{"compound": "4H-SiC (0001)/ZrCo interface", "method": "r2SCAN with HSE06 band edges", "remark": "this method failed its lab check", "n-type SBH [eV]": 1.25, "p-type SBH [eV]": 1.88}
{"compound": "Pt3Tc/a-Al2O3 gate stack", "method": "r2SCAN meta-GGA", "remark": "a learned potential made the glass; this method failed a lab check: effective work function on HfO₂", "effective work function (EWF) [eV]": 5.100}
{"compound": "hexagonal Sr (10-10)/cubic RbBr (100) interface", "method": "r2SCAN+rVV10", "shortest film–substrate distance [Å]": 3.28, "interface dipole Δ [eV]": 1.30}
{"compound": "bcc Ra (110)/γ-AgI (110) Schottky contact", "method": "r2SCAN+rVV10 with HSE06 band edges", "remark": "this method failed a lab check: a barrier's change between two metals on one substrate", "n-type SBH [eV]": 0.59, "p-type SBH [eV]": 1.68}
{"compound": "substitutional N on the O site at the Au(001)/β-Ga2O3(100) interface", "system": "2.83×10¹⁴ per cm²", "method": "HSE06 hybrid DFT", "remark": "an idealized interface; the same calculation in r2SCAN failed its lab check on Si and Ge", "ΔE(X_O, bulk β-Ga2O3), referenced to the main interface site [eV]": 1.49, "relative energy of the substitutional impurity on the O site in the 5th atomic layer of β-Ga2O3 (main interface site = 0) [eV]": 1.31, "energy of the dopant on an O site in the first atomic layer of beta-Ga2O3, measured from the main interface site [eV]": 0.00}
{"compound": "Sb(0001) on HfGeO4(001) (scheelite structure)", "method": "r2SCAN+rVV10", "remark": "this method failed a lab check: a work of adhesion's change between two substrates", "reversible work per unit area to separate the interface into two free surfaces [J/m2]": 0.33, "effective work of adhesion min(W_sep, 2γ_metal) [J/m2]": 0.33, "Young contact angle θY [deg]": 84}
{"compound": "tetragonal AgYTe2 (100)/cubic InP (110) interface", "method": "r2SCAN+rVV10", "work per unit area to separate the interface into two free surfaces [J/m2]": 0.68, "shortest film–substrate distance [Å]": 2.50, "interface dipole Δ [eV]": 0.67}
{"compound": "tetragonal ZrO2 (101)/ML ZrS2 interface", "method": "r2SCAN+rVV10", "remark": "this method missed its lab check", "out-of-plane optical permittivity ε∞,⊥ of the film": 5.11}